crystal & space group & functional & formation energy referenced to the Amm2 phases of In3BP3Sb and Ga3BP3Sb [meV atom⁻¹] \\
\hline
BGaIn2P3Sb & Amm2, orthorhombic & r2SCAN0 & 33.22 \\